## bare Ge(100) p(2×2) surface with tilted dimers, surface Ge atom (bonded to 3 Ge, and to Al of the adsorbate; 0.2 Å below the adsorbate-free surface's top heavy atom) beside intact adsorbed AlEt3, coverage 0.78 per nm²
PBEsol ΔSCF on r²SCAN+rVV10 geometries results
remark: its lab check passed, but had no case like this; a 3p hole stands in for the 3d one; at best metastable, as a reacted form is lower
E$_B$(Ge 3d5/2) (adsorbate-free surface E$_{vac}$ = 0, calibrated to one experimental line): 33.46 eV
ΔBE(Ge 3d5/2) vs. the substrate peak: -0.36 eV

## the aqueous cleavage of the Ge-Ge bond of GeH2-Ge on an edge of a ten-atom cage cut from germanium and capped with H, as on a (100) face (a cluster model of germanium) by water, 3 further explicit waters, in pure water, direct path with no adduct
ωB97M-V/C-PCM//B3LYP-D4 results
remark: this method missed its lab check; rough, as its top isn't a saddle; ωB97M-V's barriers for Ge and SiGe are far above those from measured etch rates
Gibbs energy of activation at 25 °C taken as the largest increase from the reactants or any preceding minimum: 174.3 kJ mol⁻¹
log10 of the per-bond transition state theory rate in s⁻¹ at 25 °C in pure H2O: -17.8

## near-interface hydrogen interstitial in a-HfO$_2$/ML-WS$_2$, 0.4 Å into the monolayer WS2 from interface 2, bonded to 1 O at charge +1, bonded to 1 Hf at charge -1
HISS results
remark: one site in one model; a metastable level in HSE06; the same calculation in HSE06 missed its lab check
trap level E$_t$(0/-1) measured from E$_V$ of the WS$_2$ monolayer: 1.32 eV

## aqueous-phase Si–O bond scission by HF + H$_3$O⁺ in the SiO$_2$ model cluster Si(OH)$_3$-OSi(OH)$_2$F, 3 further explicit waters, etchant at 1 mol/L, its parts already together, an alternative to the lowest path found, associative path
LC-ωPBE-D3(BJ)/SMD//B3LYP-D4 results
remark: this method missed its lab check
Gibbs energy of activation at 25 °C taken as the largest increase from the reactants or any preceding minimum: 65.0 kJ mol⁻¹